DFT results

Formula, Space group, Case, Functional, n_film(329 nm), Film extinction coefficient at 329 nm
IrSc2O6, P321, "gap: HSE06, wavelength: 329, period: 90, width: 27, height: 135", "r2SCAN with the gap of HSE06, with independent particles", 2.51, 1.24